Calculated properties

initially bare 4H-SiC(11-20) after adsorption of 7.5 HF per nm² (1.07 nm^2 surface supercell) was studied in r2SCAN+rVV10, where its Bader charge state (average net charge) of newly added F attached to 1 Si equals -0.88 e and its average F-Si distance for added F with 1 bonded Si neighbors equals 1.606 Å.
Within r2SCAN+rVV10, Ge(100)-(2×1):H,OH (one OH and one H per dimer, every OH on the same side of the row) after substituting F for 3.1 OH per nm² (1.28 nm^2 surface supercell) is found to have a Bader charge state (average net charge) of newly added F attached to 1 Ge of -0.71 e and an average F-Ge distance for added F with 1 bonded Ge neighbors of 1.752 Å.